formula; space group; system; theory; remark; result
NbGeC2; P3m1, no. 156; -; DFT (PBEsol); -; mean density of states in a window of roughly ±0.4 eV centred on EF 0.330 states/eV per atom
Pd6CuAs; C2/m; -; r²SCAN+SOC; -; mean density of states in a window of roughly ±0.4 eV centred on EF 0.675 states/eV per atom
CaTa2NbO8; Cm; -; DFT (PBEsol); -; "mean density of states in a window of roughly ±0.4 eV centred on EF 0.279 states/eV per atom; mixing energy relative to CaNb3O8 and CaTa3O8 in the Cm structure -6.743 meV per atom"
Ti3MoRh2; P4/mmm, no. 123; Zr at the Ti position (ZrTi) (8-fold site), sublattice concentration 1/12; DFT (r2SCAN); -; mean density of states in a window of roughly ±0.4 eV centred on EF 0.696 states/eV per atom
VCr3Pt12; Im-3m, no. 229; -; SCAN+rVV10; -; "mean density of states in a window of roughly ±0.4 eV centred on EF 0.894 states/eV per atom; spin polarization near EF 48.62 %; maximum local spin moment 3.186 μ_B"
Mn2FeGaC; P2/m, no. 10; -; HSEsol; -; "mean density of states in a window of roughly ±0.4 eV centred on EF 0.248 states/eV per atom; spin polarization near EF -4.19 %; maximum local spin moment 3.383 μ_B"
NbWS3Se; Pm, no. 6; neutral Nb vacancy defect (VNb), 36 atoms per supercell; r²SCAN+D3(BJ)+SOC; -; mean density of states in a window of roughly ±0.4 eV centred on EF 0.436 states/eV per atom
La9AlSn2; P4/mmm; -; DFT (PBEsol); -; mean density of states in a window of roughly ±0.4 eV centred on EF 1.174 states/eV per atom
Ba3ScSn2O9; P-3m1, no. 164; Ti at the Sn position (TiSn), sublattice concentration 1/6; DFT (PBEsol); -; "mean density of states in a window of roughly ±0.4 eV centred on EF 0.608 states/eV per atom; spin polarization near EF -6.32 %; net spin magnetic moment per cell 0.784 μ_B; maximum local spin moment 0.046 μ_B"
SrY2Al9; R-3m, no. 166; K at the Sr position (KSr), sublattice concentration 1/4; MS0; -; mean density of states in a window of roughly ±0.4 eV centred on EF 0.398 states/eV per atom
U2N2Te; P-3m1; neutral N vacancy, 30-atom cell; rVV10; -; "mean density of states in a window of roughly ±0.4 eV centred on EF 1.683 states/eV per atom; spin polarization near EF 81.82 %; net spin magnetic moment per cell 25.32 μ_B; maximum local spin moment 1.749 μ_B"
ZrIr3B4; P63/m, no. 176; Hf at the Zr position (HfZr), 25% Hf-doped; AM05; -; mean density of states in a window of roughly ±0.4 eV centred on EF 0.269 states/eV per atom
Ti2MnIr2CuGa2; P-4m2, no. 115; neutral Ir antisite on the Cu site (IrCu), 32 atoms per supercell; DFT (PBEsol); -; mean density of states in a window of roughly ±0.4 eV centred on EF 0.385 states/eV per atom
Sr5Ge3; I4/mcm; Ga substituting for Ge (8-fold site), 1 in 12; DFT (PBEsol); doubtful: it relaxed to a cell whose proportions differ from the given one's by over 8%; mean density of states in a window of roughly ±0.4 eV centred on EF 0.625 states/eV per atom
UNiGa5; P4/mmm, no. 123; neutral Ni antisite on the Ga site (NiGa) (12-fold site), 28 atoms per supercell; DFT-LDA; not the ground state; "mean density of states in a window of roughly ±0.4 eV centred on EF 1.079 states/eV per atom; spin polarization near EF 27.00 %; maximum local spin moment 0.695 μ_B"
beta-MoGe2; I4/mmm; Au substituting for Ge, 1 in 18; DFT-LDA; -; mean density of states in a window of roughly ±0.4 eV centred on EF 0.393 states/eV per atom
HfTa2Nb3N6; P-6m2, no. 187; -; HISS; -; mean density of states in a window of roughly ±0.4 eV centred on EF 0.134 states/eV per atom
CaMnRuSi2; I-4m2, no. 119; Al at the Si position (AlSi), sublattice concentration 1/10; DFT (PBEsol); -; "mean density of states in a window of roughly ±0.4 eV centred on EF 0.557 states/eV per atom; spin polarization near EF -9.51 %; net spin magnetic moment per cell 11.8 μ_B; maximum local spin moment 2.491 μ_B"
ordered WGe0.5Si1.5; P21/m, no. 11; neutral W vacancy defect (VW) (next to 2 Ge and 8 Si), 24 atoms per supercell; TM; -; mean density of states in a window of roughly ±0.4 eV centred on EF 0.154 states/eV per atom
Zr3NbC2N2; P-6m2, no. 187; -; HISS; -; mean density of states in a window of roughly ±0.4 eV centred on EF 0.254 states/eV per atom
CaRh2Ge2; I4/mmm; Zr substituting for Ca, 1 in 5; vdW-DF2; -; mean density of states in a window of roughly ±0.4 eV centred on EF 0.522 states/eV per atom
FeCo23Ni6Cu6; P31m, no. 157; -; DFT (r2SCAN); -; "mean density of states in a window of roughly ±0.4 eV centred on EF 0.744 states/eV per atom; spin polarization near EF -63.48 %; maximum local spin moment 2.837 μ_B"
TiRu6Al5; C2/m; -; DFT-LDA; -; mean density of states in a window of roughly ±0.4 eV centred on EF 0.755 states/eV per atom
Mg2Cu3P; P63/mmc, no. 194; C at the P position (CP), sublattice concentration 1/6; hybrid DFT (HSE06); -; mean density of states in a window of roughly ±0.4 eV centred on EF 0.156 states/eV per atom